Simulation summary

- iron ruthenium silicide (FeRuSi8) (Cmmm): r²SCAN density of states within about 0.2 eV of the Fermi level 0.335 states/eV per atom, shear modulus (Hill average) 78.07 GPa, Young's modulus (Hill average) 200.4 GPa, Poisson's ratio (Hill average) 0.283, longitudinal speed of sound in a polycrystal 7.775 km/s, transverse speed of sound in a polycrystal 4.275 km/s
- tungsten telluride (W3Te) (Pm-3n), in the Nb3Te lattice: MS-PBEl density of states within about 0.2 eV of the Fermi level 0.669 states/eV per atom
- zirconium tin telluride (ZrSnTe4) (P3m1): r2SCAN+D3(BJ) density of states within about 0.2 eV of the Fermi level 0.248 states/eV per atom
- HgTaPd intermetallic (P4/nmm): rMS-RPBEl density of states within about 0.2 eV of the Fermi level 0.426 states/eV per atom